Calculated properties

With PBE+D3(BJ), we obtain for WSeTe [Pm] a mean distance from the W site to its 8 nearest neighbours of 2.707 Å. With PBEsol, we obtain for α-tungsten diphosphide a mean distance from the W site to its 8 nearest neighbours of 2.518 Å. With PBEsol, we obtain for WNbMo2 [P2/m] a mean distance from the W site to its 8 nearest neighbours of 2.741 Å.